Calculated properties

[r²SCAN+rVV10] CuMnSb₂Se₅ (Cmc2₁, No. 36), 121Sb Mössbauer parameters: site-averaged isomer shift δIS (rel. to InSb) = -5.15 mm/s
[r2SCAN] CoSb₂O₄ (P4₂/m, No. 84), 121Sb Mössbauer parameters: site-averaged isomer shift δIS (rel. to InSb) = -2.66 mm/s
[r²SCAN+rVV10] Rb₂Zn₅Sb₄ (Cmcm, No. 63), 121Sb Mössbauer parameters: site-averaged isomer shift δIS (rel. to InSb) = 0.88 mm/s
[r²SCAN+rVV10] Ba5Sn2Sb6 (Pbam), 121Sb Mössbauer spectrum: site-averaged isomer shift δIS (rel. to InSb) = 0.10 mm/s